Simulation summary

* HCOOH adsorbed on CO-precovered Rh(111) with 6.0 CO per nm², 1.01 nm² cell: rev-vdW-DF2 net Bader charge on the adsorbate 0.12 e, work function change on adsorption -0.80 eV, highest harmonic wavenumber of the adsorbate 3512 cm-1